{"compound": "a-InGaZnO4 (low density, 5.53 g/cc)", "system": "O atom (neighbours Zn at 1.94 Å (which has 3 O), In at 2.07 Å (6 O), In at 2.10 Å (5 O); 2.61 Å from the defect) at interstitial H (charge -1; as H on metal; nearest metals Zn at 1.8 Å, In at 1.9 Å, Zn at 2.5 Å, Ga at 2.8 Å and In at 3.1 Å)", "method": "LAK ΔSCF on r2SCAN geometries", "remark": "not checked against measurements; a learned potential made the glass; usually not the lowest form at this charge; without the cell's charged background, about 0.2 eV higher per unit of positive charge", "ΔEB(O 1s) with respect to the pristine-film O average [eV]": -0.79}